[GGA-PBE] ZnGeN2 (space group R3m), (11-20) surface, 8.1 Å film: surface energy σ = 1.13 J/m2
[GGA-PBE] AgSn2 (space group I4/mmm), (110) slab, 11.4 Å film: surface energy σ = 0.46 J/m2
[MACE-MPA-0 (machine-learned potential)] EuGaAl2As (space group P3m1), (11-20) slab, 4.2 Å film: surface energy σ = 0.67 J/m2
[r2SCAN+rVV10] CoP2 (space group P21/c), (010) slab, 5.5 Å film: surface energy σ = 1.91 J/m2
[GGA-PBEsol] ilmenite-type ZnTiO3 (space group R-3), (0001) slab, 18.4 Å film: surface energy σ = 0.64 J/m2
[GGA-PBE] Fe2PtPd (space group Pmmm), (110) surface, 4.4 Å film: surface energy σ = 1.64 J/m2
[MACE-MPA-0 (machine-learned potential)] Ti2N2O (space group Cc), (010) slab, 10.3 Å film: surface energy σ = 1.30 J/m2
[r²SCAN] InGaAs2 (space group P3m1), (11-20) surface, 4.1 Å film: surface energy σ = 0.44 J/m2
[r²SCAN] MgHgSeTe (space group R3m), (11-20) slab, 4.4 Å film (remark: doubtful: it includes the strain energy of another functional's geometry): surface energy σ = 0.23 J/m2
[GGA-PBEsol] PdPb4 (space group Ccce), (110) slab, 8.8 Å film: surface energy σ = 0.57 J/m2
[GGA-PBEsol] ZrGeO4 (space group Cmmm), (010) slab, 10.0 Å film: surface energy σ = 1.28 J/m2
[r²SCAN] zinc-blende HgSe, (110) slab, 8.7 Å film: surface energy σ = 0.16 J/m2
[GGA-PBE] Hf2WTiC4 (space group C2/m), (010) slab, 7.9 Å film: surface energy σ = 3.10 J/m2
[PET-OMat-S (machine-learned potential)] BeZnS2 (space group R3m), (11-20) surface, 3.6 Å film: surface energy σ = 0.29 J/m2
[GGA-PBE] rock-salt YBi (space group Fm-3m), (001) surface, 12.5 Å film (remark: doubtful: it includes the strain energy of another functional's geometry): surface energy σ = 0.44 J/m2
[GGA-PBE] ordered InP0.5As0.5 (space group I-42d), (110) slab, 8.6 Å film: surface energy σ = 0.51 J/m2